Simulation summary

At the HSE06 on r2SCAN geometries level, an O atom (bonded to 3 In at 2.04 to 2.11 Å) in amorphous indium-zinc oxide (2:1 In:Zn) (defect-free, quenched sample 8) (remark: such values missed their lab check; a learned potential made the glass) shows a nuclear quadrupole coupling constant C_Q of ¹⁷O of 4.82 MHz.